Computed values

GGA-PBEsol run on tetragonal Sc₃Rh₂Al (P4/mmm, tetragonal) finished: lowest q = 0 optical phonon frequency ν_opt (minus sign if imaginary) = 104.2 cm⁻¹
PET-OMat-S (machine-learned potential) run on monoclinic TiV₅ (C2/m, monoclinic) finished: lowest q = 0 optical phonon frequency ν_opt (minus sign if imaginary) = 136.7 cm⁻¹
SevenNet-l3i5 (machine-learned potential) run on orthorhombic ScGe₃ (Cmcm, orthorhombic) finished: lowest q = 0 optical phonon frequency ν_opt (minus sign if imaginary) = 44.14 cm⁻¹
PET-MAD-S 1.6 (machine-learned potential) run on tetragonal CaMg₄Au₂ (P4₂/mnm, tetragonal) finished: lowest q = 0 optical phonon frequency ν_opt (minus sign if imaginary) = 39.50 cm⁻¹